monoclinic ScTe₃ [P2₁/m]
functional: r²SCAN+rVV10
mean Bader charge on scandium atoms: 1.62 e
mean Bader charge on tellurium atoms: -0.54 e

monoclinic KLiInBr₃ [P2₁/m]
functional: r²SCAN+rVV10
mean Bader charge on potassium atoms: 0.84 e
mean Bader charge on lithium atoms: 0.89 e
mean Bader charge on indium atoms: 0.70 e
mean Bader charge on bromine atoms: -0.81 e

LiScUSe4 [Imma]
functional: r²SCAN+rVV10
mean Bader charge on lithium atoms: 0.89 e
mean Bader charge on scandium atoms: 1.81 e
mean Bader charge on uranium atoms: 2.00 e
mean Bader charge on selenium atoms: -1.17 e

orthorhombic LiAcHf₂N₄ [Cmcm]
functional: r2SCAN
mean Bader charge on lithium atoms: 0.84 e
mean Bader charge on actinium atoms: 2.00 e
mean Bader charge on hafnium atoms: 2.37 e
mean Bader charge on nitrogen atoms: -1.89 e

Tl2Po5 [C2/m]
functional: r²SCAN+rVV10
mean Bader charge on thallium atoms: 0.39 e
mean Bader charge on polonium atoms: -0.15 e

orthorhombic BaB₄O₇ [Pmn2₁]
functional: r2SCAN
mean Bader charge on barium atoms: 1.66 e
mean Bader charge on boron atoms: 2.44 e
mean Bader charge on oxygen atoms: -1.63 e

monoclinic Mg₈PdZn₃ [P2]
functional: r2SCAN
mean Bader charge on magnesium atoms: 1.30 e
mean Bader charge on palladium atoms: -3.33 e
mean Bader charge on zinc atoms: -2.37 e

orthorhombic LiAgMgCl₄ [Imma]
functional: r2SCAN
mean Bader charge on lithium atoms: 0.92 e
mean Bader charge on silver atoms: 0.60 e
mean Bader charge on magnesium atoms: 1.74 e
mean Bader charge on chlorine atoms: -0.82 e

rhombohedral Fe₂Sn(PO₄)₃ [R3̄c]
functional: r²SCAN+U
mean Bader charge on iron atoms: 2.05 e
mean Bader charge on tin atoms: 2.10 e
mean Bader charge on phosphorus atoms: 3.90 e
mean Bader charge on oxygen atoms: -1.49 e

cubic Ra₂SrRuO₆ [Fm3̄m]
functional: r2SCAN
mean Bader charge on radium atoms: 1.63 e
mean Bader charge on strontium atoms: 1.57 e
mean Bader charge on ruthenium atoms: 2.27 e
mean Bader charge on oxygen atoms: -1.18 e

monoclinic PbEuF₇ [P2₁]
functional: r2SCAN
mean Bader charge on lead atoms: 2.56 e
mean Bader charge on europium atoms: 2.38 e
mean Bader charge on fluorine atoms: -0.71 e

orthorhombic PtAuGa [Imm2]
functional: r2SCAN
mean Bader charge on platinum atoms: -0.62 e
mean Bader charge on gold atoms: -0.24 e
mean Bader charge on gallium atoms: 0.86 e

cubic Sc₂ZnIn [Fm3̄m]
functional: r2SCAN
mean Bader charge on scandium atoms: 1.39 e
mean Bader charge on zinc atoms: -1.13 e
mean Bader charge on indium atoms: -1.64 e

FeAl2Br8 [C2/m]
functional: r²SCAN+U+rVV10
mean Bader charge on iron atoms: 1.25 e
mean Bader charge on aluminum atoms: 2.36 e
mean Bader charge on bromine atoms: -0.75 e

tetragonal Ti₅NbRu₄ [P4/mmm]
functional: r2SCAN
mean Bader charge on titanium atoms: 1.33 e
mean Bader charge on niobium atoms: -0.60 e
mean Bader charge on ruthenium atoms: -1.51 e

triclinic C₂₀H₂₃N₃O₇ [P1]
functional: r²SCAN+rVV10
mean Bader charge on carbon atoms: 0.38 e
mean Bader charge on hydrogen atoms: 0.21 e
mean Bader charge on oxygen atoms: -1.25 e
mean Bader charge on nitrogen atoms: -1.27 e